Computed values

Task: estimate the HSE06 result for the niobium-silicon pair (NbHf–SiHf) in monoclinic HfO2 [P2_1/c] (charge -2, spin 1/2, about C1 symmetry, nucleus: Si with 3 O at 1.65 to 1.70 Å, part of the defect, 3.71 Å from the atom with the most spin) (remark: may be spin-contaminated).
Answer: N↑ − N↓ in the atom's Voronoi cell -0.602 electrons, s-projected spin magnetization within the atom's PAW sphere -0.179 electrons, local p-channel spin population (PAW-sphere projection) -0.173 electrons and d contribution to the site's PAW-sphere spin magnetisation -0.006 electrons

Task: estimate the DD-PBE0 on HSE06 geometries result for the sulfur-oxygen pair (S_C–O_i) in 4H-SiC (4H polytype, charge +1, spin 1/2, on the quasi-cubic site of C, about C1 symmetry, nucleus: Si with 4 C at 1.80 to 1.89 Å, 1.8 Å from the atom with the most spin) (remark: this charge is never the stable one).
Answer: N↑ − N↓ in the atom's Voronoi cell 0.022 electrons

Q: What does r²SCAN on HSE06 geometries give for Ni on La's site in hexagonal La2O3 [P-3m1] (charge 0, spin 3/2, about C3v symmetry, nucleus: La with 7 O at 2.36 to 2.77 Å, 3.93 Å from the atom with the most spin, mean of 6 alike)?
A: The N↑ − N↓ in the atom's Voronoi cell is 0.006 electrons.

Q: What does HSE06 give for La on Hf's site next to P on Si's site in HfSiO4 [I41/amd] (charge +1, spin 1/2, about C2v symmetry, nucleus: Hf with 8 O at 2.08 to 2.34 Å, 2.15 Å from the atom with the most spin, mean of 2 alike)?
A: The N↑ − N↓ in the atom's Voronoi cell is -0.010 electrons, the s-projected spin magnetization within the atom's PAW sphere is -0.001 electrons, the local p-channel spin population (PAW-sphere projection) is 0.001 electrons and the d contribution to the site's PAW-sphere spin magnetisation is -0.012 electrons.

Task: estimate the DD-PBE0 on HSE06 geometries result for the hafnium-oxygen pair (Hf_Si–O_i) in β-Si3N4 (charge -1, spin 1/2, about C1 symmetry, nucleus: Si with 4 N at 1.76 to 1.85 Å and 1 O at 1.79 Å, 1.79 Å from the atom with the most spin) (remark: this charge is never the stable one).
Answer: N↑ − N↓ in the atom's Voronoi cell -0.010 electrons

Q: What does HSE06 give for the zinc-sodium pair (Zn_Si–Na_i) in Si (charge 0, spin 1/2, about Cs symmetry, nucleus: Si with 4 Si at 2.33 to 2.35 Å, 3.86 Å from the atom with the most spin) (remark: probably depends on the cell's size)?
A: The N↑ − N↓ in the atom's Voronoi cell is 0.027 electrons, the s-projected spin magnetization within the atom's PAW sphere is 0.001 electrons, the local p-channel spin population (PAW-sphere projection) is 0.012 electrons and the d contribution to the site's PAW-sphere spin magnetisation is 0.001 electrons.

Task: estimate the r²SCAN on HSE06 geometries result for interstitial Ta in zinc-blende GaAs [F-43m] (charge +2, spin 3/2, about Td symmetry, nucleus: Ga with 4 As at 2.45 to 2.46 Å, 8.39 Å from the atom with the most spin, mean of 24 alike).
Answer: N↑ − N↓ in the atom's Voronoi cell 0.002 electrons

Q: What does HSE06 give for the magnesium-lithium pair (Mg_Si–Li_i) in alpha-quartz SiO2 [P3_221] (charge +1, spin 1, about C2 symmetry, nucleus: Si with 4 O at 1.59 to 1.68 Å, 1.68 Å from the atom with the most spin, mean of 2 alike) (remark: the ground state is unsure)?
A: The N↑ − N↓ in the atom's Voronoi cell is -0.012 electrons, the s-projected spin magnetization within the atom's PAW sphere is -0.004 electrons, the local p-channel spin population (PAW-sphere projection) is -0.011 electrons and the d contribution to the site's PAW-sphere spin magnetisation is -0.003 electrons.

Task: estimate the PBEsol on HSE06 geometries result for the chlorine-tantalum pair (ClO–TaZr) in monoclinic ZrO2 (charge 0, spin 1, on the O site with 3 Zr at a mean 2.09 Å, about C1 symmetry, nucleus: Zr with 6 O at 2.03 to 2.26 Å and 1 Cl at 2.61 Å, 3.63 Å from the atom with the most spin).
Answer: N↑ − N↓ in the atom's Voronoi cell 0.015 electrons

Task: estimate the HSE06 result for Cd on Ga's site next to Zn on Ga's site in wurtzite GaN [P63mc] (charge 0, spin 1, about C1 symmetry, nucleus: Cd with 4 N at 2.12 to 2.23 Å, part of the defect, 2.17 Å from the atom with the most spin).
Answer: N↑ − N↓ in the atom's Voronoi cell 0.072 electrons, s-projected spin magnetization within the atom's PAW sphere -0.029 electrons, local p-channel spin population (PAW-sphere projection) 0.047 electrons, d contribution to the site's PAW-sphere spin magnetisation 0.072 electrons and atomic f spin population ρf (PAW sphere) 0.006 electrons

Task: estimate the HSE06 result for copper at the yttrium position (CuY) in cubic Y2O3 (charge +1, spin 1/2, on the Y site with 6 O at a mean 2.28 Å, about C1 symmetry, nucleus: Cu with 4 O at 1.86 to 1.91 Å, part of the defect, 3.23 Å from the atom with the most spin).
Answer: N↑ − N↓ in the atom's Voronoi cell -0.003 electrons and d contribution to the site's PAW-sphere spin magnetisation -0.001 electrons

Q: What does HSE06 give for Hf on Al's site next to interstitial N in wurtzite AlN [P63mc] (charge +1, spin 1/2, about C1 symmetry, nucleus: Hf with 6 N at 2.02 to 2.68 Å, part of the defect, 2.05 Å from the atom with the most spin)?
A: The N↑ − N↓ in the atom's Voronoi cell is -0.011 electrons, the s-projected spin magnetization within the atom's PAW sphere is -0.001 electrons and the d contribution to the site's PAW-sphere spin magnetisation is -0.015 electrons.

Q: What does DD-PBE0 on HSE06 geometries give for B on Mg's site next to Ti on Mg's site in MgO [Fm-3m] (charge +2, spin 1/2, about C1 symmetry, nucleus: Ti with 6 O at 1.97 to 2.15 Å, part of the defect and with the most spin)?
A: The N↑ − N↓ in the atom's Voronoi cell is 0.896 electrons.

Q: What does r²SCAN on HSE06 geometries give for osmium at the titanium position (OsTi) in rutile TiO2 [P4_2/mnm] (charge 0, spin 1, about D2h symmetry, nucleus: Ti with 6 O at 1.91 to 2.00 Å, 3.59 Å from the atom with the most spin, mean of 4 alike)?
A: The N↑ − N↓ in the atom's Voronoi cell is 0.023 electrons.

Task: estimate the r²SCAN on HSE06 geometries result for a selenium substitutional (SeC) in cubic diamond (C) (charge +1, spin 1/2, about Cs symmetry, nucleus: C with 3 C at 1.50 to 1.53 Å and 1 Se at 1.79 Å, 1.79 Å from the atom with the most spin).
Answer: N↑ − N↓ in the atom's Voronoi cell 0.106 electrons

Task: estimate the r²SCAN on HSE06 geometries result for silver at the hafnium position (AgHf) in ordered Hf0.5Zr0.5O2 [Pc] (polar orthorhombic phase, Hf and Zr in alternate (001) planes, charge -2, spin 1/2, about C1 symmetry, nucleus: Hf with 7 O at 2.05 to 2.26 Å, 3.7 Å from the atom with the most spin).
Answer: N↑ − N↓ in the atom's Voronoi cell 0.002 electrons